Calculated properties

We ran r2SCAN, of the electrons alone, at long wavelengths on α-zinc orthovanadate and found that its optical anisotropy Δn is 0.037 and its refr. index is 2.141.